Calculated properties

crystal & space group & case & method & result \\
\hline
MgYZn & P31m & Al$_{\mathrm{Mg}}$ center, 1-in-9 replacement & LDA & DOS within ~0.4 eV of E$_F$ 0.717 states/eV per atom \\
La$_2$ScIr$_4$Ga$_3$ & C222 & Sr$_{\mathrm{La}}$ center, 1-in-6 replacement & HSE06 & DOS within ~0.4 eV of E$_F$ 0.407 states/eV per atom \\
Ca$_4$Ir & Pm$\bar{3}$m & - & HSE06 & DOS within ~0.4 eV of E$_F$ 0.508 states/eV per atom \\
Sr$_2$CaPt$_4$Ga$_3$ & C222 & Co$_{\mathrm{Pt}}$ center (site 3 of 3), 1-in-12 replacement & r2SCAN & DOS within ~0.4 eV of E$_F$ 0.458 states/eV per atom \\
MoN & P3m1 & Zr$_{\mathrm{Mo}}$ center, 1-in-18 replacement & HSE03 & DOS within ~0.4 eV of E$_F$ 0.460 states/eV per atom \\
La$_5$PdCu$_2$ & Fmmm & neutral V$_{\mathrm{Pd}}$ center, supercell of 32 atoms & r2SCAN & DOS within ~0.4 eV of E$_F$ 1.194 states/eV per atom \\
W$_3$VS$_7$Te & P3m1 & - & rVV10 & DOS within ~0.4 eV of E$_F$ 0.183 states/eV per atom; spin polarisation near the Fermi level -27.31 %; largest on-site spin moment 0.675 Bohr magnetons \\
Hf$_2$PbC MAX phase & - & P$_{\mathrm{C}}$ center, 1-in-8 replacement & optB88-vdW & DOS within ~0.4 eV of E$_F$ 0.395 states/eV per atom \\
Y$_2$In$_3$ & Fdd2 & Ga$_{\mathrm{In}}$ center (11-fold site), 1-in-18 replacement & HSE06 & DOS within ~0.4 eV of E$_F$ 0.570 states/eV per atom \\
La2Ir2Al3 & C2/m & - & r2SCAN & DOS within ~0.4 eV of E$_F$ 0.571 states/eV per atom; VRH shear modulus G 42.10 GPa; Young's modulus E in the Hill approximation 111.3 GPa; Poisson's ratio (Voigt–Reuss–Hill average) 0.322; isotropic aggregate V$_P$ 4.363 km/s; S-wave velocity of the polycrystalline material 2.237 km/s \\
ScCo$_2$In & P4/mmm & - & LDA & DOS within ~0.4 eV of E$_F$ 0.555 states/eV per atom \\
orthorhombic WP$_2$ & - & S$_{\mathrm{P}}$ center (4-fold site), 1-in-24 replacement & r2SCAN & DOS within ~0.4 eV of E$_F$ 0.164 states/eV per atom \\